First-principles data

reaction H2* + Br* → HBr* + H* on Si-terminated tetragonal WSi2(112) | harmonic transition-state theory on rev-vdW-DF2 (remark: this method missed its lab check on barriers) | log10 of the forward reaction rate per site in s⁻¹ at unit coverages and 200 °C -1.1 | log10 of the forward reaction rate per site in s⁻¹ at unit coverages and 300 °C 0.7 | log10 of the forward reaction rate per site in s⁻¹ at unit coverages and 400 °C 1.9 | log10 k_b (s⁻¹ per site, unit coverages) at 300 °C 10.2
Al(Me-amd)(C2H5)2* → Al(Me-amd)(C2H5)* + C2H5* on the Al/Sc-terminated Al3Sc(111) surface, Me-amd: N,N'-dimethylacetamidinate | harmonic transition-state theory on r2SCAN+rVV10//rev-vdW-DF2 (remark: the same calculation in rev-vdW-DF2 missed its lab check on barriers) | log10 of the forward rate constant in s⁻¹ at 200 °C 6.9 | log10 of the forward rate constant in s⁻¹ at 300 °C 7.9 | log10 of the forward rate constant in s⁻¹ at 400 °C 8.6 | log10 k_b (s⁻¹ per site, unit coverages) at 300 °C 3.5 | log10 of the reactive uptake coefficient per gas-surface collision at T = 300 °C -0.7
reaction Al(CH3CH(CH2)CH3)* → Al* + CH3CH(CH2)CH3* on Al-terminated θ-CuAl2(001) | harmonic transition-state theory on rev-vdW-DF2 (remark: this method missed its lab check on barriers; the saddle has no imaginary mode on a rigid slab) | log10 of the forward rate constant in s⁻¹ at 200 °C 8.5 | log10 of the forward rate constant in s⁻¹ at 300 °C 9.2 | log10 of the forward rate constant in s⁻¹ at 400 °C 9.6 | log10 k_b (s⁻¹ per site, unit coverages) at 300 °C 7.8
the reaction CH3CCH* → CH3CC* + H* on Al/Co-terminated CoAl(110) | harmonic transition-state theory on optB88-vdW//rev-vdW-DF2 (remark: the same calculation in rev-vdW-DF2 missed its lab check on barriers) | log10 of the forward rate constant in s⁻¹ at 200 °C 4.4 | log10 of the forward rate constant in s⁻¹ at 300 °C 6.2 | log10 of the forward rate constant in s⁻¹ at 400 °C 7.4 | log10 k_b (s⁻¹ per site, unit coverages) at 300 °C 5.4 | log10 of the reactive uptake coefficient per gas-surface collision at T = 300 °C 0.0
the reaction SiHCl* → SiH* + Cl* on Ni/Si-terminated NiSi(111) | harmonic transition-state theory on r2SCAN+rVV10//rev-vdW-DF2 (remark: the same calculation in rev-vdW-DF2 missed its lab check on barriers) | log10 of the forward rate constant in s⁻¹ at 200 °C 9.7 | log10 of the forward rate constant in s⁻¹ at 300 °C 10.2 | log10 of the forward rate constant in s⁻¹ at 400 °C 10.5 | log10 k_b (s⁻¹ per site, unit coverages) at 300 °C 0.2
reaction Mo(HN(CH3)2)(N(CH3)2)2(NH)* → Mo(N(CH3)2)2(NH)* + HN(CH3)2* on Mo/N-terminated β-Mo2N(001) | harmonic transition-state theory on r2SCAN+rVV10//rev-vdW-DF2 (remark: the same calculation in rev-vdW-DF2 missed its lab check on barriers; the barrier may be too low, as DFT didn't follow the whole path) | log10 of the forward rate constant in s⁻¹ at 200 °C 3.1 | log10 of the forward rate constant in s⁻¹ at 300 °C 5.1 | log10 of the forward rate constant in s⁻¹ at 400 °C 6.5 | log10 k_b (s⁻¹ per site, unit coverages) at 300 °C 1.6
N2H4(ad) → 2 NH2(ad) on Mo(110) (NH precoverage: 12.5 nm⁻²), 1.12 nm² cell | harmonic transition-state theory on rev-vdW-DF2 (remark: this method missed its lab check on clean surfaces' barriers; the barrier may be too high, as the path starts above the reactants' lowest state) | log10 of the forward rate constant in s⁻¹ at 200 °C 2.0 | log10 of the forward rate constant in s⁻¹ at 300 °C 3.8 | log10 of the forward rate constant in s⁻¹ at 400 °C 5.1 | log10 k_b (s⁻¹ per site, unit coverages) at 300 °C -16.8 | common logarithm of the reaction probability per surface collision from the gas phase at 300 °C, layer blocking not included -7.0
the reaction CH3CH(CH3)NCCH3* → CH3CH(CH3)NCCH2* + H* on Al/Ni-terminated NiAl(110) | harmonic transition-state theory on r2SCAN+rVV10//rev-vdW-DF2 (remark: the same calculation in rev-vdW-DF2 missed its lab check on barriers) | log10 of the forward rate constant in s⁻¹ at 200 °C 2.3 | log10 of the forward rate constant in s⁻¹ at 300 °C 3.9 | log10 of the forward rate constant in s⁻¹ at 400 °C 5.1 | log10 k_b (s⁻¹ per site, unit coverages) at 300 °C 5.3
dissociation of adsorbed HCOO into adsorbed CO2 and H on Ir(211) | harmonic transition-state theory on RPBE//rev-vdW-DF2 (remark: a much lower path may exist) | log10 of the forward rate constant in s⁻¹ at 200 °C 3.5 | log10 of the forward rate constant in s⁻¹ at 300 °C 5.2 | log10 of the forward rate constant in s⁻¹ at 400 °C 6.4 | log10 k_b (s⁻¹ per site, unit coverages) at 300 °C 4.5
F atom transfer from adsorbed SiF2CH3 to the Si-terminated (112) surface of tetragonal MoSi2, leaving SiFCH3* | harmonic transition-state theory on optB88-vdW//rev-vdW-DF2 (remark: the same calculation in rev-vdW-DF2 missed its lab check on barriers; no saddle was found on the path) | log10 of the forward rate constant in s⁻¹ at 200 °C 8.0 | log10 of the forward rate constant in s⁻¹ at 300 °C 8.9 | log10 of the forward rate constant in s⁻¹ at 400 °C 9.5 | log10 k_b (s⁻¹ per site, unit coverages) at 300 °C 8.8
the reaction Ni(dmap)2* + O* → Ni(CH3N(CH2)CH2CH(CH3)O)(dmap)* + OH* on Ni(111), dmap: 1-dimethylamino-2-propoxide | harmonic transition-state theory on r2SCAN+rVV10//rev-vdW-DF2 (remark: the same calculation in rev-vdW-DF2 missed its lab check on barriers) | log10 of the forward reaction rate per site in s⁻¹ at unit coverages and 200 °C 1.2 | log10 of the forward reaction rate per site in s⁻¹ at unit coverages and 300 °C 3.2 | log10 of the forward reaction rate per site in s⁻¹ at unit coverages and 400 °C 4.7
the reaction RuH(PF2)(PF3)* → Ru(PF2)(PF3)* + H* on Ru(0001) | harmonic transition-state theory on optB88-vdW//rev-vdW-DF2 (remark: the same calculation in rev-vdW-DF2 missed its lab check on barriers) | log10 of the forward rate constant in s⁻¹ at 200 °C 11.0 | log10 of the forward rate constant in s⁻¹ at 300 °C 11.4 | log10 of the forward rate constant in s⁻¹ at 400 °C 11.7 | log10 k_b (s⁻¹ per site, unit coverages) at 300 °C 10.3
SiBrCl3* → SiCl3* + Br* on the Si-terminated NbSi2(10-12) surface | harmonic transition-state theory on RPBE//rev-vdW-DF2 (remark: the reactant is unbound in this method, so this means little) | log10 of the forward rate constant in s⁻¹ at 200 °C 5.9 | log10 of the forward rate constant in s⁻¹ at 300 °C 7.1 | log10 of the forward rate constant in s⁻¹ at 400 °C 7.9
dissociation of adsorbed CH3CH into adsorbed CH2CH and H on W(110) | harmonic transition-state theory on rev-vdW-DF2 (remark: this method missed its lab check on barriers) | log10 of the forward rate constant in s⁻¹ at 200 °C 12.0 | log10 of the forward rate constant in s⁻¹ at 300 °C 12.2 | log10 of the forward rate constant in s⁻¹ at 400 °C 12.3 | log10 k_b (s⁻¹ per site, unit coverages) at 300 °C 4.2
reaction Ti(N(CH3)2)3(NH3)(Cp)* → Ti(N(CH3)2)3(Cp)* + NH3* on N/Ti-terminated TiN(100) | harmonic transition-state theory on RPBE//rev-vdW-DF2 (remark: only an estimate, as no saddle converged) | log10 of the forward rate constant in s⁻¹ at 200 °C 9.6 | log10 of the forward rate constant in s⁻¹ at 300 °C 10.1 | log10 of the forward rate constant in s⁻¹ at 400 °C 10.5 | log10 k_b (s⁻¹ per site, unit coverages) at 300 °C -6.7
the reaction Ti(CH3)Cp2* → TiCp2* + CH3* on Al-terminated Al3Ti(110) | harmonic transition-state theory on rev-vdW-DF2 (remark: this method missed its lab check on barriers; only an estimate, as no saddle converged) | log10 of the forward rate constant in s⁻¹ at 200 °C 10.3 | log10 of the forward rate constant in s⁻¹ at 300 °C 10.8 | log10 of the forward rate constant in s⁻¹ at 400 °C 11.1